Calculated properties

| Compound | Symmetry | Theory | Result |
|---|---|---|---|
| monoclinic Ge3Pd4Sn | Pm, no. 6 | r2SCAN meta-GGA | reflectance (450 nm) 56 %; reflectance (550 nm) 58 %; reflectance (633 nm) 57 %; reflectance (650 nm) 57 % |
| orthorhombic CaCuO4Rh | Imma, no. 74 | r2SCAN meta-GGA | theoretical whole band gap of the insulating spin 0.67 eV |
| cubic HInTi3 | Pm-3m, no. 221 | r2SCAN meta-GGA | electrons per atom (filled shells, H 1s) 1.2; band centre from the Fermi level (filled shells, H 1s) -6.79 eV |
| triclinic C20H24N2 | P-1, no. 2 | r²SCAN + spin-orbit coupling | r2SCAN gap with the coupling 2.62 eV |
| monoclinic RhS4Sb | C2/m, no. 12 | r²SCAN+rVV10 | bulk over shear modulus 1.50; longitudinal sound speed 4.21 km/s; transverse sound speed 2.50 km/s; mean sound speed 2.77 km/s; Debye temperature 300 K; minimum lattice thermal conductivity 0.68 W/(m K) |
| HfRhPdGa | F-43m | r2SCAN meta-GGA | electrons per atom (filled shells, Hf 5d) 2.8; band centre from the Fermi level (filled shells, Hf 5d) -3.39 eV; electrons per atom (filled shells, Rh 4d) 8.4; band centre from the Fermi level (filled shells, Rh 4d) -2.94 eV; electrons per atom (filled shells, Pd 4d) 9.2; band centre from the Fermi level (filled shells, Pd 4d) -4.10 eV |
| tetragonal Cu5PSn | P4/mmm, no. 123 | r2SCAN meta-GGA | electrons per atom (filled shells, P 3p) 4.3; band centre from the Fermi level (filled shells, P 3p) -4.90 eV |
| MgNb2Pt9 | P4/mmm | r2SCAN meta-GGA | resistivity times mean free path along worst axis 58.6 ×10⁻¹⁶ Ω m² |